DFT results

Ga2Ti6C (Fm-3m) was studied in PET-OMat-S (machine-learned potential), where its atomic volume equals 15 A^3/atom.